r2SCAN meta-GGA run on indium gallium aluminum phosphide In₄Ga₂AlP₇ (space group R3m, no. 160), Cd atom occupying an In lattice site (site 3 of 4), 1 in 12 finished: a = 4.031 Å, c lattice constant = 69.69 Å, ⟨d⟩ from the doped site to its 4 NNs = 2.519 Å, lattice volume change on a per-atom basis = -0.173 %
r2SCAN meta-GGA run on titanium zinc indium nitride Ti₄ZnInN₂ (space group P6̄m2, no. 187), C atom occupying a N lattice site, 1 in 8 finished: a = 3.053 Å, c lattice constant = 13.62 Å, ⟨d⟩ from the doped site to its 6 NNs = 2.096 Å, lattice volume change on a per-atom basis = 0.640 %
PBE0 run on antiferrodistortive SrTiO₃, Li atom occupying a Ti lattice site, 1 in 8 finished: calculated energy gap between occupied and unoccupied states = 0.000 eV, total magnetization of the cell = 3 μ_B, maximum local spin moment = 0.430 μ_B
DFT (PBEsol) run on TiCo4Ni (space group F-43m) finished: magnetic moment = 0.87 μB per atom
DD-PBE0 run on AgPS4 (space group P-1), Ge substituting for P, 1 in 6 finished: calculated largest eigenvalue gap in the neighborhood of the Fermi level = 0.592 eV, total magnetization of the cell = 1 μ_B, maximum local spin moment = 0.217 μ_B
TM run on pyrochlore Ca₂Sb₂O₇, neutral Sb vacancy defect, 44-atom cell finished: total magnetization of the cell = 5 μ_B, maximum local spin moment = 0.447 μ_B
optPBE-vdW run on W-Co-Ni compound WCo₃Ni₄ (space group I4/mmm, no. 139), neutral W vacancy defect, 32-atom cell, from the pure elements (remark: doubtful: it includes the strain energy of another functional's geometry) finished: energy of formation = 1.27 eV
DFT (PBEsol) run on Y-Cu-Al compound YCu₃Al₂ (space group Cmcm, no. 63), Zr atom occupying an Y lattice site, 1 in 4 finished: mean density of states in a window of roughly ±0.4 eV centred on EF = 0.448 states/eV per atom
PBEsol+D3 run on indium gold antimonide InAu₂Sb (space group R3̄m, no. 166), (112̄0) face, 4.2 Å film finished: WF = 4.05 eV
r2SCAN meta-GGA run on Si₂C (space group I4₁/amd, no. 141), (110) face, 5.7 Å film finished: WF = 5.14 eV
r2SCAN meta-GGA run on Sr3Cu2Ge3 (space group Cmcm), (001) surface, 7.9 Å film finished: γ_surf = 1.00 J/m^2
DFT (PBEsol) run on Ti-Mn-Rh compound Ti₄MnRh₃ (space group P4/mmm, no. 123), (110) face, 8.4 Å film finished: mean density of states in a window of roughly ±0.2 eV centred on EF = 0.929 states/eV per atom